Compound  Space group  System  Functional  Remark  Result
zinc-blende gallium(III) arsenide  No. 216  zinc–gallium defect pair (ZnGa–GaAs), charge 0, spin 1/2, about Cs symmetry, nucleus: As with 4 Ga at 2.45 to 2.46 Å, 4.02 Å from the atom with the most spin, mean of 2 alike  HSE06  probably depends on the cell's size; the sign means little, as η is near 1  ⁷⁵As NQCC 19.8 MHz; quadrupolar asymmetry parameter η<sub>Q</sub> 0.94
gaseous ZnC7H14O2, the monomer of Zn4(C5H9O2)4(Et)4 (C5H9O2 has SMILES [O-]CC1CCCO1)  -  from the crystal with space group I41/a, 2 formula units per primitive cell  rev-vdW-DF2  -  molecular dipole moment 3.04 D; lowest ω<sub>harm</sub> 41 cm^-1
CH<sub>2</sub>CHCHC(a) → CHCHCHC(a) + H(a) on the Al-terminated (10-11) face of Ni<sub>2</sub>Al<sub>3</sub>  -  -  rev-vdW-DF2  not checked against measurements  reaction energy for separately adsorbed reactants and products 0.01 eV
tetragonal hafnium orthosilicate (HfSiO<sub>4</sub>)  No. 141  titanium–silicon defect pair (TiHf–SiHf), charge +1, spin 1/2, about C1 symmetry, nucleus: Hf with 8 O at 2.07 to 2.48 Å, 2.16 Å from the atom with the most spin  DD-PBE0 on HSE06 geometries  -  spin-up minus spin-down electron count in the atom's Voronoi cell -0.011 electrons
Ba-doped m-ZrO<sub>2</sub> (P21/c), 6.25 cat% Ba, with 3.12% compensating O vacancies  -  ε<sub>xx</sub> = ε<sub>yy</sub> = +2% referred to the polar phase's (001) plane, this phase's own lowest-energy orientation, one SQS realization, Zr<sub>30</sub>Ba<sub>2</sub>O<sub>62</sub>  HSE06 on r2SCAN+rVV10 geometries  not checked against measurements  energy relative to the polar orthorhombic Pca2_1 film -49.9 meV per formula unit
low-density a-InGaZnO<sub>4</sub> (ρ = 4.75 g/cm³)  -  In atom (neighbours O at 2.09, 2.09, 2.25 and 2.34 Å; H at 1.74 Å; nearest metal Zn at 3.03 Å; 1.74 Å from the defect) at two interstitial H from a split H2 (charge 0; as one H on metal and a hydroxyl; the metals nearest to either H are In at 1.7 Å, Zn at 2.4 Å, Zn at 2.4 Å, In at 2.8 Å and Zn at 3.4 Å)  LAK on r2SCAN geometries  such values missed their lab check, which had only other elements; a learned potential made the glass; the structure isn't a minimum in HSE06  ¹¹⁵In NQCC (C_Q) -358 MHz; η<sub>Q</sub> 0.69
hexagonal La2O3  P-3m1  Al on La's site next to Y on La's site, charge +1, spin 1/2, about C1 symmetry, nucleus: O with 1 O at 2.47 Å, 1 Y at 2.47 Å and 4 La at 2.58 to 3.17 Å, with the most spin  HSE06  a lower, rearranged state exists  smallest-magnitude principal value of the ¹⁷O hyperfine tensor 71.0 MHz; ¹⁷O A-tensor eigenvalue of intermediate magnitude 71.7 MHz; ¹⁷O principal hyperfine coupling constant (largest in magnitude) -272 MHz; core-polarisation term of the isotropic ¹⁷O HFCC 99.1 MHz
reaction Ru(CH2CHCHCH2)(PhEt)* + O* → Ru(cyclo[C(CH2CH2)CHCHCHCHCH])(CH2CHCHCH2)* + OH* on Ru(10-15) precovered with 5.9 O per nm²  -  1.69 nm² cell, PhEt: ethylbenzene  harmonic transition-state theory on rev-vdW-DF2  this method missed its lab check on clean surfaces' barriers; the layer rearranges into a higher form than its reference, and a lower one may exist; the search may have missed a lower arrangement of the layer; may be too fast, as any rise to the separated fragments isn't counted; further bonds break past the saddle  log10 of the forward rate coefficient in s⁻¹ per surface site at 200 °C, for unit coverages of the reactants -1.7; log10 of the forward rate coefficient in s⁻¹ per surface site at 300 °C, for unit coverages of the reactants 0.6; log10 of the forward rate coefficient in s⁻¹ per surface site at 400 °C, for unit coverages of the reactants 2.2
amorphous indium gallium oxide with an atomic In:Ga ratio of 2:1  -  O atom (neighbours Ga at 1.90 Å (which has 3 O), In at 2.19 Å (6 O), In at 2.30 Å (6 O), In at 2.34 Å (5 O); 2.59 Å from the defect) at an O vacancy holding one H (charge +1; as H on metal; the missing O was bonded to 2 In and 1 Ga; nearest metals Ga at 1.9 Å, In at 2.1 Å, In at 2.2 Å, In at 3.4 Å and In at 3.6 Å)  HSE06 on r2SCAN geometries  such values missed their lab check; a learned potential made the glass  C_Q (e²qQ/h) of ¹⁷O -2.24 MHz; η<sub>Q</sub> 0.56
La on Ti's site in amorphous TiB2  -  mean over sites  RPBE on r2SCAN geometries  not checked against measurements; a learned potential made the glass; sites were chosen for an easy hop of the host's atom  hopping barrier to a neighbouring vacant Ti site 0.69 eV
Cu3Al  Pmmn  free-standing 0.39 nm thick (010) film, with the a axis shorter than b, 3 atomic layers, both faces Al/Cu-terminated, 300 K, current along [100]  RPBE on rescaled r2SCAN geometries  not checked against measurements  ballistic conductance per unit width G/W 6.35 G₀/nm; ballistic electrical conductance divided by cross-section area 1.25 ×10¹⁵ S/m²; area-normalized ballistic conductance relative to bulk 1.23; electrical conductivity normalized to the bulk value for the same constant relaxation time 1.04
hexagonal hafnium diboride (HfB<sub>2</sub>)  No. 191  fluorine interstitial (F<sub>i</sub>), lowest-energy site, F coordinated by 3 Hf and 8 B, relative to gas-phase F<sub>2</sub>  r2SCAN+rVV10 on rescaled r2SCAN geometries  not checked against measurements  solution energy E<sub>sol</sub> excluding zero-point energy 3.00 eV; E<sub>sol</sub> incl. r2SCAN ZPE 3.07 eV